| Compound | Space group | System | Theory | Remark | Result |
|---|---|---|---|---|---|
| quaternary Heusler CrFeCoGe | F-43m | - | SCAN+rVV10 | doubtful: the cells may be in different spin or electronic states, so their differences needn't come from the stated change | density of states within about 0.2 eV of the Fermi energy 0.521 states/eV per atom; average Fermi velocity 1.886 10⁵ m/s; spin polarisation near the Fermi level 98.63 %; highest spin moment of any atom 2.118 Bohr magnetons |
| orthorhombic Au5Cr3 | Cmmm | at 4 gigapascals | HISS | not the ground state | density of states within about 0.2 eV of the Fermi energy 0.242 states/eV per atom; spin polarisation near the Fermi level -4.31 %; highest spin moment of any atom 4.166 Bohr magnetons |
| cubic CoMgMn2 | F-43m | - | PBEsol+SOC | not the ground state | density of states within about 0.2 eV of the Fermi energy 1.026 states/eV per atom; highest spin moment of any atom 3.402 Bohr magnetons; maximum on-site orbital magnetic moment (absolute value) 0.073 Bohr magnetons |
| orthorhombic Ni2Pt7 | Fmmm | - | HSE06 | - | density of states within about 0.2 eV of the Fermi energy 0.477 states/eV per atom; spin polarisation near the Fermi level -4.14 %; highest spin moment of any atom 1.412 Bohr magnetons |
| Ti5Rh3 | Im-3m | - | HSE06 | - | density of states within about 0.2 eV of the Fermi energy 0.911 states/eV per atom; Voigt–Reuss–Hill shear modulus 31.64 GPa; E_VRH 89.90 GPa; C11 217.0 GPa; C12 174.0 GPa; C44 41.05 GPa |
| orthorhombic CuNiRu | Imm2 | at 7.5 gigapascals | r2SCAN | - | density of states within about 0.2 eV of the Fermi energy 1.328 states/eV per atom; average Fermi velocity 2.196 10⁵ m/s |
| tetragonal AgAuPt6 | P4/mmm | +1.5% biaxial strain parallel to (001) | TPSS | - | density of states within about 0.2 eV of the Fermi energy 0.919 states/eV per atom |
| cubic Cs2I6W | Fm-3m | - | PBEsol+SOC | - | density of states within about 0.2 eV of the Fermi energy 0.920 states/eV per atom |
| tetragonal Ag2Al5Ta | I4/mmm | - | HSE06 | - | density of states within about 0.2 eV of the Fermi energy 0.268 states/eV per atom; Voigt–Reuss–Hill shear modulus 60.01 GPa; E_VRH 149.8 GPa; C11 183.7 GPa; C12 95.97 GPa; C13 59.96 GPa |
| CoSn | Pm-3m | - | MS2 | - | density of states within about 0.2 eV of the Fermi energy 0.293 states/eV per atom; average Fermi velocity 6.374 10⁵ m/s; spin polarisation near the Fermi level 22.09 %; highest spin moment of any atom 1.031 Bohr magnetons |
| orthorhombic AlCaCo2Y | Imm2 | - | vdW-DF-cx | - | density of states within about 0.2 eV of the Fermi energy 0.771 states/eV per atom |
| monoclinic CoCr2Se4 | C2/m | -1.5% biaxial strain parallel to (001) | LDA | - | density of states within about 0.2 eV of the Fermi energy 0.797 states/eV per atom; spin polarisation near the Fermi level 27.03 %; highest spin moment of any atom 2.352 Bohr magnetons |
| tetragonal MgPt6Ta | P4/mmm | - | r2SCAN | - | density of states within about 0.2 eV of the Fermi energy 0.492 states/eV per atom; Voigt–Reuss–Hill shear modulus 107.0 GPa; E_VRH 279.3 GPa; C11 349.0 GPa; C12 179.6 GPa; C13 187.5 GPa |
| Gd2C | R-3m | - | HSE06 | - | density of states within about 0.2 eV of the Fermi energy 0.382 states/eV per atom; spin polarisation near the Fermi level 24.75 %; highest spin moment of any atom 7.175 Bohr magnetons |
| hexagonal NiRh3 | P6_3/mmc | at 8 gigapascals | LDA | - | density of states within about 0.2 eV of the Fermi energy 1.746 states/eV per atom; spin polarisation near the Fermi level -1.69 %; highest spin moment of any atom 0.682 Bohr magnetons |
| hexagonal ScTe | P6_3/mmc | - | r2SCAN | - | density of states within about 0.2 eV of the Fermi energy 0.599 states/eV per atom |
| tetragonal Pt5SbSc | P4/mmm | - | LDA | - | density of states within about 0.2 eV of the Fermi energy 0.177 states/eV per atom |
| Zr4Pt2NiPd | Pm | -0.8% biaxial strain in the (001) plane | r2SCAN | - | density of states within about 0.2 eV of the Fermi energy 0.711 states/eV per atom; strain-induced change in total energy 1.262 meV per atom; average in-plane stress (σ_xx + σ_yy)/2 (tensile > 0) -1.235 GPa |
| CoCuIn | I4mm | - | WC | - | density of states within about 0.2 eV of the Fermi energy 0.732 states/eV per atom; average Fermi velocity 2.710 10⁵ m/s; Voigt–Reuss–Hill shear modulus 47.57 GPa; E_VRH 129.4 GPa; C11 178.8 GPa; C12 147.2 GPa |
| BaOsN3 | Pmc21 | on the lattice of BaFeN3 | mBEEF | - | density of states within about 0.2 eV of the Fermi energy 0.233 states/eV per atom |
| orthorhombic N4Ta2TiZr | Pmm2 | +1% biaxial strain parallel to (001) | PBEsol | - | density of states within about 0.2 eV of the Fermi energy 0.355 states/eV per atom; strain-induced change in total energy 4.057 meV per atom; average in-plane stress (σ_xx + σ_yy)/2 (tensile > 0) 6.369 GPa |
| C15 Al2U | - | uniaxial strain ∥ [001]: +1.6% | WC | - | density of states within about 0.2 eV of the Fermi energy 1.756 states/eV per atom; spin polarisation near the Fermi level 35.95 %; highest spin moment of any atom 1.961 Bohr magnetons |
| MgZr2Mo | P4/mmm | - | WC | - | density of states within about 0.2 eV of the Fermi energy 0.963 states/eV per atom; average Fermi velocity 3.207 10⁵ m/s |
| PtNi2Cu3 | Amm2 | +2.25% shear strain between [001] and [100] | PBEsol | - | density of states within about 0.2 eV of the Fermi energy 0.709 states/eV per atom; strain-induced change in total energy 0.795 meV per atom; shear stress component 0.946 GPa |